Crystal, Symmetry, Case, Method, Remark, Result, lab value
RbW2O6, Fm-3m, -, PBEsol, -, electronic DOS in a window of about ±0.2 eV centered on the Fermi energy 0.149 states/eV per atom, -
CoRhAl2, P4/mmm, cell parameters taken from CoNiAl2, PBE, -, electronic DOS in a window of about ±0.2 eV centered on the Fermi energy 0.318 states/eV per atom; average Fermi velocity 3.825 10⁵ m/s; spin polarization around the Fermi energy 23.61 %; maximum site-projected spin moment 0.296 μ_B, -
CaCo2Ge2, I4/mmm, on the lattice of YCo2Ge2, MS2, -, electronic DOS in a window of about ±0.2 eV centered on the Fermi energy 0.322 states/eV per atom, -
CaCuP, P6_3/mmc, -, PBEsol, -, electronic DOS in a window of about ±0.2 eV centered on the Fermi energy 0.166 states/eV per atom, -
Co2PdPtCu4, P4mm, +1.5% (001) biaxial strain, PBE, -, electronic DOS in a window of about ±0.2 eV centered on the Fermi energy 0.763 states/eV per atom; spin polarization around the Fermi energy -52.97 %; maximum site-projected spin moment 1.799 μ_B; strain energy Es 2.445 meV/atom; mean biaxial stress (tension positive) 1.975 GPa, -
LaHg, Pm-3m, cell parameters taken from LaZn, r2SCAN, -, electronic DOS in a window of about ±0.2 eV centered on the Fermi energy 1.236 states/eV per atom; average Fermi velocity 3.971 10⁵ m/s, -
YIn3, Fm-3m, at 3 GPa, PBEsol, -, electronic DOS in a window of about ±0.2 eV centered on the Fermi energy 0.678 states/eV per atom; average Fermi velocity 7.248 10⁵ m/s, -
GeGa2S4, R-3m, -, r2SCAN+rVV10, -, electronic DOS in a window of about ±0.2 eV centered on the Fermi energy 0.127 states/eV per atom, -
FePtNi, P3m1, -1% (0001) biaxial strain, WC, -, electronic DOS in a window of about ±0.2 eV centered on the Fermi energy 0.853 states/eV per atom; average Fermi velocity 4.101 10⁵ m/s; spin polarization around the Fermi energy -56.53 %; maximum site-projected spin moment 2.809 μ_B, -
HfTaS2Te2, -, "isolated sheet, both in-plane lattice constants changed by +1%", PBEsol, -, electronic DOS in a window of about ±0.2 eV centered on the Fermi energy 0.514 states/eV per atom; strain energy Es 1.337 meV/atom; mean normal membrane stress (tension positive) 0.775 N/m, -
TiCo, Pm-3m, -0.75% (001) biaxial strain, PBEsol, -, electronic DOS in a window of about ±0.2 eV centered on the Fermi energy 1.147 states/eV per atom; average Fermi velocity 3.161 10⁵ m/s; spin polarization around the Fermi energy 9.90 %; maximum site-projected spin moment 0.682 μ_B; strain energy Es 1.218 meV/atom; mean biaxial stress (tension positive) -1.100 GPa, -
Pb2NbHfO6, P4/mmm, -, TPSS, -, electronic DOS in a window of about ±0.2 eV centered on the Fermi energy 0.382 states/eV per atom, -
ReMoO6, P4/mmm, -, PBE, -, electronic DOS in a window of about ±0.2 eV centered on the Fermi energy 0.160 states/eV per atom, -
Ba2PbSnO6, P4/mmm, -, WC, doubtful, electronic DOS in a window of about ±0.2 eV centered on the Fermi energy 0.088 states/eV per atom, -
Pt3S2Se4, Cm, -1% strain applied along the [001] axis, LDA, -, electronic DOS in a window of about ±0.2 eV centered on the Fermi energy 0.199 states/eV per atom; strain energy Es 0.571 meV/atom; axial stress under uniaxial loading (tensile positive) -0.849 GPa, -
AuO2, R-3m, -, r2SCAN+rVV10, -, electronic DOS in a window of about ±0.2 eV centered on the Fermi energy 0.730 states/eV per atom; average Fermi velocity 2.439 10⁵ m/s; total energy per atom relative to the Fmmm (form 1) polymorph -114.4 meV/atom, -
BaSrV2O6, P-6m2, without spin polarization, PBEsol, doubtful: the cell may not be fully relaxed, electronic DOS in a window of about ±0.2 eV centered on the Fermi energy 0.450 states/eV per atom; energy relative to the ferromagnetically initialized configuration -2.48 meV per V atom, -
L11 CoPt, -, -, MS2, -, electronic DOS in a window of about ±0.2 eV centered on the Fermi energy 1.094 states/eV per atom; average Fermi velocity 4.047 10⁵ m/s; spin polarization around the Fermi energy -68.35 %; maximum site-projected spin moment 1.994 μ_B, "CoPt (CuAuI type, P4/mmm): ordered moment 1.6 μB (for Co, atomically ordered)"
ZrSeTe, P-6m2, -1% uniaxial strain along [11-20], LDA, doubtful, electronic DOS in a window of about ±0.2 eV centered on the Fermi energy 0.405 states/eV per atom, -
Nb3Sn, Pm-3n, cell parameters taken from Nb3Ge, SCAN, -, electronic DOS in a window of about ±0.2 eV centered on the Fermi energy 1.279 states/eV per atom, -
CoNiGe, P3m1, -, vdW-DF, -, electronic DOS in a window of about ±0.2 eV centered on the Fermi energy 0.777 states/eV per atom; spin polarization around the Fermi energy -12.03 %; maximum site-projected spin moment 0.188 μ_B, -
PtAgCuIn, Pmmm, cell parameters taken from PtAgCuAl, WC, -, electronic DOS in a window of about ±0.2 eV centered on the Fermi energy 0.351 states/eV per atom; average Fermi velocity 7.692 10⁵ m/s, -
TaWCo6, P-6m2, +1.5% (0001) biaxial strain, LDA, -, electronic DOS in a window of about ±0.2 eV centered on the Fermi energy 0.952 states/eV per atom; strain energy Es 9.097 meV/atom; mean biaxial stress (tension positive) 8.564 GPa, -
HfSnSe4, -, "isolated sheet, cell parameters taken from HfSnS4", PW91, doubtful, electronic DOS in a window of about ±0.2 eV centered on the Fermi energy 0.198 states/eV per atom, -